compound & symmetry & system & method & remark & theoretical band gap [eV] & experimental value \\
\hline
Co2Ni5Sn & I4/mmm & pressure: 10 GPa & HSE & - & 0.0 & - \\
AuFePd3 & Cmcm & - & r2SCAN+rVV10 & - & 0.0 & - \\
Al5PAs3Sb & Imm2 & on the lattice of Ga5PAs3Sb & HSE12s+SOC & - & 1.5 & - \\
LaO9Ta3 & Pnma & - & HSE12 & - & 4.7 & LaO9Ta3 (perovskite): band gap 3.87 eV \\
V6CuTeSe & P-6 & on the lattice of Ti6CuTeSe & rMS-RPBEl & - & 0.0 & - \\
La2LuO9Y3 & P3m1 & -3.6% axial strain in the [0001] direction & GGA-PBEsol & - & 3.8 & - \\
CaZnCdTeO6 & R3 & - & HSE & - & 3.6 & - \\
AgAsPdSbSr & P4/nmm & at the lattice parameters of SrPdCuAsSb & HSE & - & 0.0 & - \\
STeTi & P3m1 & biaxial ε_∥ = +1.2%, (0001) plane & HSE03 & - & 0.0 & - \\
arsenic monoselenide & P21/c & -2% axial strain in the [010] direction & HSE06+D3(BJ) & - & 1.8 & unstrained AsSe (amorphous): optical gap 2.0 eV (approximate) \\
BMnSn & P21/m & - & r2SCAN+rVV10 & - & 0.0 & - \\
Ir3Se4 & R-3m & - & vdW-DF3-opt2 & - & 0.0 & - \\
AtBa2NaO6 & Fm-3m & -1.2% axial strain in the [001] direction & HSE & - & 2.9 & - \\
Co3Mg2Ti2 & R3m & - & N12 & - & 0.0 & - \\
C16H48Ge4Tl2P2 & P-1 & - & r2SCAN+D3(BJ) & doubtful: the cell isn't fully relaxed & 3.6 & - \\
K3SeTaTe3 & R3m & -1% axial strain in the [0001] direction & r²SCAN & - & 1.6 & - \\
PdNSe2F6 & Cmmm & - & vdW-DF-C09 & - & 0.0 & - \\
BiCl6MnRb & P312 & - & HSE & - & 4.6 & - \\
wurtzite cadmium sulfide & - & [0001]–[11-20] shear strain: +3% & HSE & - & 2.2 & unstrained CdS (P63mc): band gap 2.41 eV \\
PdSc2Ti & P4/mmm & at the lattice parameters of Sc2ZrPd & N12-SX & - & 0.0 & - \\
Cl3CuSn & Pm & - & HSE & - & 3.3 & - \\
Ag2SSe3SiZn & Cm & biaxial ε_∥ = -2.4%, (001) plane & HSE & - & 2.0 & - \\
AlLa2O2 & I4/mmm & - & HSE & - & 0.0 & - \\
Co2GeRe & Fm-3m & at the lattice parameters of MnCo2Ge & GGA-PBEsol & - & 0.0 & - \\